{"formula": "C9H13NO10", "sg": "P-1", "xc": "r2SCAN+rVV10", "avg. Bader charge (C) [e]": 0.89, "avg. Bader charge (H) [e]": 0.45, "avg. Bader charge (O) [e]": -1.25, "avg. Bader charge (N) [e]": -1.36}
{"formula": "ScZr4Ti", "sg": "C2/c", "xc": "r2SCAN", "absorptive part of the interband relative permittivity at 3 eV": 17, "absorptive part of the interband relative permittivity at 5 eV": 7.0}
{"formula": "YPtIn4", "sg": "Cmcm", "xc": "r2SCAN", "absorptive part of the interband relative permittivity at 3 eV": 16, "absorptive part of the interband relative permittivity at 5 eV": 6.3}
{"formula": "YRh4CuSn2", "sg": "R-3m", "case": "Sn-119 Mossbauer data", "xc": "r2SCAN", "chemical isomer shift of tin relative to SnO2 or CaSnO3 [mm/s]": 1.41, "electric quadrupole splitting at the tin nucleus [mm/s]": -0.58, "Sn-site Vzz [×10²¹ V/m²]": 6.95, "Sn quadrupolar asymmetry parameter ηQ": 0.00}
{"formula": "Ba3SnNb2O9", "sg": "P-3m1", "xc": "r2SCAN", "Ba 5p electron count per atom (filled states)": 5.9, "Ba 5p-band center vs. VBM (occupied states) [eV]": -13.11, "Sn 5s electron count per atom (filled states)": 1.7, "Sn 5s-band center vs. VBM (occupied states) [eV]": -4.63, "Sn 5p electron count per atom (filled states)": 1.0, "Sn 5p-band center vs. VBM (occupied states) [eV]": -5.51}
{"formula": "Sc2Fe3Cu", "sg": "P6_3/mmc", "xc": "r2SCAN", "magnetic moment on the scandium atom [Bohr magnetons]": -0.55, "magnetic moment on the iron atom [Bohr magnetons]": 2.56, "magnetic moment on the copper atom [Bohr magnetons]": 0.08}
{"formula": "Ba7Nb(BO3)6", "sg": "R-3", "xc": "r2SCAN", "magnetization [T]": 0.024}
{"formula": "Co2VTe3", "sg": "P2_1/m", "xc": "r2SCAN+rVV10", "mean atoms-in-molecules (AIM) basin volume for Co [Å^3]": 12.8, "mean atoms-in-molecules (AIM) basin volume for V [Å^3]": 11.0, "mean atoms-in-molecules (AIM) basin volume for Te [Å^3]": 32.3}
{"formula": "Tb2Fe17C3", "sg": "R-3m", "xc": "r2SCAN", "atomic volume [Å^3/atom]": 12.5}
{"formula": "Rh2Pt6In", "sg": "P4_2/mnm", "xc": "r2SCAN", "Pt–Pt nearest-neighbor distance [Å]": 2.77, "dNN(Pt–In) [Å]": 2.78, "dNN(Rh–Pt) [Å]": 2.78}
{"formula": "Cs3La2US6", "sg": "C2/m", "xc": "HSE06", "calculated smallest direct gap [eV]": 0.93}
{"formula": "Tl4Ce3MnSe8", "sg": "R-3m", "xc": "r2SCAN+rVV10", "avg. Bader charge (Tl) [e]": 0.56, "avg. Bader charge (Ce) [e]": 1.82, "avg. Bader charge (Mn) [e]": 1.20, "avg. Bader charge (Se) [e]": -1.11}